First-principles data

According to HSE06, a C-for-Si substitution adjacent to a B-for-Si substitution in β-trisilicon tetranitride (charge 0, spin 1/2, about C1 symmetry, nucleus: N with 2 Si at 1.72 Å, with the most spin) has a principal ¹⁴N hyperfine value (smallest in size) of -12.7 MHz, a principal ¹⁴N hyperfine value (middle in size) of -13.4 MHz, a principal ¹⁴N hyperfine value (largest in size) of 98.8 MHz and a core-polarization part of the isotropic ¹⁴N hyperfine coupling of -36.8 MHz.